DFT results

Al$_{2}$Cu$_{3}$Ge [No. 166] by DFT-PBEsol => resistivity times mean free path, ρλ (along c) 8.779 10⁻¹⁶ Ω m²
BaCaCu [No. 129] by DFT-r2SCAN => resistivity times mean free path, ρλ (along c) 21.79 10⁻¹⁶ Ω m²
AuCa$_{2}$Pd$_{3}$ [No. 166] by DFT-r2SCAN => resistivity times mean free path, ρλ (along c) 13.75 10⁻¹⁶ Ω m²
TiRu2CN2 [P-3m1] by DFT-r2SCAN => resistivity times mean free path, ρλ (along c) 10.62 10⁻¹⁶ Ω m²
Au$_{2}$Cu$_{3}$In [No. 189] by DFT-PBEsol => resistivity times mean free path, ρλ (along c) 8.012 10⁻¹⁶ Ω m²
Cu$_{2}$MgSr [No. 160], on the lattice of SrMgZn2 by DFT-r2SCAN => resistivity times mean free path, ρλ (along c) 22.81 10⁻¹⁶ Ω m²
In$_{3}$Sb$_{2}$ [No. 164] by DFT-r2SCAN => resistivity times mean free path, ρλ (along c) 33.90 10⁻¹⁶ Ω m²
TiPdIn [P63/mmc] by DFT-r2SCAN => resistivity times mean free path, ρλ (along c) 5.208 10⁻¹⁶ Ω m²
TaNb2W3 [P4/mmm] by DFT-PBEsol => resistivity times mean free path, ρλ (along c) 7.418 10⁻¹⁶ Ω m²
Ba$_{2}$CuPtSb$_{2}$ [No. 187] by DFT-r2SCAN => resistivity times mean free path, ρλ (along c) 1278 10⁻¹⁶ Ω m²
BaSi$_{2}$SnZn [No. 119], on the lattice of BaZnAlSi2 by DFT-PBEsol => resistivity times mean free path, ρλ (along c) 8.715 10⁻¹⁶ Ω m²
Al$_{3}$NiPd$_{2}$ [No. 123] by DFT-r2SCAN => resistivity times mean free path, ρλ (along c) 10.23 10⁻¹⁶ Ω m²
AlAu$_{2}$BaZn [No. 119], on the lattice of BaMgAu2Zn by DFT-PBEsol => resistivity times mean free path, ρλ (along c) 23.37 10⁻¹⁶ Ω m²
LaZrPd2Sb2 [P-3m1] by DFT-PBEsol => resistivity times mean free path, ρλ (along c) 19.57 10⁻¹⁶ Ω m², Poisson's ratio (Hill average) 0.330, longitudinal speed of sound in a polycrystal 4.243 km/s, transverse speed of sound in a polycrystal 2.139 km/s, elastic Debye temperature 255.4 K
C$_{2}$HfZr$_{2}$ [No. 166], on the lattice of HfTi2C2 by DFT-PBEsol => resistivity times mean free path, ρλ (along c) 22.62 10⁻¹⁶ Ω m²
Mg$_{4}$Sr [No. 87] by DFT-r2SCAN => resistivity times mean free path, ρλ (along c) 19.11 10⁻¹⁶ Ω m²